First-principles data

r2SCAN meta-GGA run on beta-Si3N4, C-for-Si substitution (C_Si), charge +1, Cs symmetry, local vibrational mode: the 2nd highest of 2 finished: share of the mode's kinetic energy (on the defect's C) = 0.60, share of the mode's kinetic energy (on an N 1.41 Å from the defect's C, the higher in share of 2 such) = 0.10, share of the mode's kinetic energy (on an N 1.41 Å from the defect's C, the lower in share of 2 such) = 0.10, share of the mode's kinetic energy (on an N 1.38 Å from the defect's C) = 0.04, angle of the motion from the c axis (for the defect's C) = 2 degrees
r2SCAN meta-GGA run on HfZrO4 (space group No. 7), pair made of an Al-for-Zr substitution and the H interstitial (Al_Zr–H_i), polar orthorhombic phase, Hf and Zr in alternate (001) planes, charge -2, C1 symmetry, local vibrational mode: the 3rd highest of 3 finished: share of the mode's kinetic energy (on the defect's H) = 0.94, share of the mode's kinetic energy (on an O 2.28 Å from the defect's H) = 0.03
r2SCAN meta-GGA run on diamond cubic Si (space group No. 227), pair made of a substitutional C impurity and the N interstitial (C_Si–N_i), charge +1, Cs symmetry, local vibrational mode: the 3rd highest of 5, mainly a stretch of Si-C finished: share of the mode's kinetic energy (on the defect's C) = 0.75, share of the mode's kinetic energy (on a Si 1.69 Å from the defect's N) = 0.17, share of the mode's kinetic energy (on the defect's N) = 0.05, angle of the motion from a ⟨111⟩ direction (for the defect's C) = 15 degrees
r2SCAN meta-GGA run on 4H-SiC (space group P63mc), interstitial N next to interstitial N, 4H polytype, charge 0, C1 symmetry, local vibrational mode: the 4th highest of 5 found about its light atoms (remark: may lie within the host's longitudinal optical band) finished: share of the mode's kinetic energy (on a C 1.46 Å from the defect's N) = 0.03
r2SCAN meta-GGA run on baddeleyite-type HfO2, pair made of a Si-for-Hf substitution and a Sn-for-Hf substitution (Si_Hf–Sn_Hf), charge 0, C1 symmetry, local vibrational mode: the highest of 3, mainly a stretch of O-Si finished: share of the mode's kinetic energy (on an O 1.65 Å from the defect's Si) = 0.57, share of the mode's kinetic energy (on the defect's Si) = 0.29, share of the mode's kinetic energy (on an O 1.67 Å from the defect's Si) = 0.03
r2SCAN meta-GGA run on quartz (SiO2) (space group No. 154), pair made of a B-for-Si substitution and the Cu interstitial (B_Si–Cu_i), charge 0, C1 symmetry, local vibrational mode: the 3rd highest of 4, mostly of atoms other than the defect's B, in a phonon gap finished: share of the mode's kinetic energy (on an O 1.54 Å from the defect's B) = 0.34, share of the mode's kinetic energy (on an O 1.51 Å from the defect's B) = 0.21, share of the mode's kinetic energy (on a nearby Si, the highest in share of 3 such) = 0.18, share of the mode's kinetic energy (on a nearby Si, the 2nd highest in share of 3 such) = 0.09, share of the mode's kinetic energy (on the defect's B) = 0.06, share of the mode's kinetic energy (on a nearby Si, the 3rd highest in share of 3 such) = 0.03
r2SCAN meta-GGA run on α-Al2O3 (space group No. 167), pair made of the H interstitial and the H interstitial (H_i–H_i), charge +2, C1 symmetry, local vibrational mode: the 6th highest of 6, shared by the defect's H and H finished: share of the mode's kinetic energy (on one of the defect's two H) = 0.43, share of the mode's kinetic energy (on the other of the defect's two H) = 0.42, share of the mode's kinetic energy (on an O 0.99 Å from the defect's H, the higher in share of 2 such) = 0.03, share of the mode's kinetic energy (on an O 0.99 Å from the defect's H, the lower in share of 2 such) = 0.03, angle of the motion from the c axis (for one of the defect's two H) = 78 degrees
r2SCAN meta-GGA run on InGaZnO4 (space group No. 10), pair made of the H interstitial and the O self-interstitial (H_i–O_i), Ga and Zn ordered in rows, charge -1, C1 but nearly Cs symmetry, local vibrational mode: the 4th highest of 4 found about its light atoms (remark: the defect has a further local mode, which wasn't calculated) finished: share of the mode's kinetic energy (on an O 2.36 Å from the defect's O, the higher in share of 2 such) = 0.55, share of the mode's kinetic energy (on the defect's H) = 0.17, share of the mode's kinetic energy (on an O 2.36 Å from the defect's O, the lower in share of 2 such) = 0.10, share of the mode's kinetic energy (on the defect's O) = 0.06
r2SCAN meta-GGA run on wurtzite GaN, pair made of an Al-for-Ga substitution and the N self-interstitial (Al_Ga–N_i), charge -1, C1 symmetry, local vibrational mode: the highest of 8 finished: share of the mode's kinetic energy (on the defect's N) = 0.69, share of the mode's kinetic energy (on an N 1.49 Å from the defect's N) = 0.26, angle of the motion from the c axis (for the defect's N) = 68 degrees
r2SCAN meta-GGA run on Cu2O (space group No. 224), pair made of the H interstitial and the H interstitial (H_i–H_i), charge 0, C1 symmetry, local vibrational mode: the 3rd highest of 6 found about its light atoms (remark: the structure may be metastable in r2SCAN; the defect has a further local mode, which wasn't calculated) finished: share of the mode's kinetic energy (on the defect's H nearest to Cu) = 0.97, angle of the motion from a ⟨110⟩ direction (for the defect's H nearest to Cu) = 20 degrees
r2SCAN meta-GGA run on monoclinic ZrO2 (space group No. 14), pair made of a C-for-O substitution and the H interstitial (C_O–H_i), charge +1, at a 3-fold site of O, C1 symmetry, local vibrational mode: the 3rd highest of 3, mainly a stretch of O-C finished: share of the mode's kinetic energy (on the defect's C) = 0.63, share of the mode's kinetic energy (on an O 1.50 Å from the defect's C) = 0.31
r2SCAN meta-GGA run on bixbyite In2O3 (space group Ia-3), C on O's site next to C on O's site, charge +4, C1 symmetry, local vibrational mode: the 4th highest of 6 found about its light atoms (remark: further local modes may be missing) finished: share of the mode's kinetic energy (on the defect's C nearest to C) = 0.52, share of the mode's kinetic energy (on the defect's C nearest to O) = 0.31, share of the mode's kinetic energy (on an O 1.34 Å from the defect's C, the higher in share of 2 such) = 0.08, share of the mode's kinetic energy (on an O 1.34 Å from the defect's C, the lower in share of 2 such) = 0.07, angle of the motion from a ⟨100⟩ direction (for the defect's C nearest to C) = 24 degrees